compound; symmetry; functional; computed band gap [eV]
KHBr2; No. 166; PBEsol; 4.58